First-principles data

Formula, Space group, Method, Result
Al2C3Hf5, "R-3m, #166", r²SCAN+rVV10, calculated energy band gap 0.00 eV
As6MnNi2O24Ti3, "R3, #146", r²SCAN+U, modulus of rigidity 46 GPa; E-modulus 122 GPa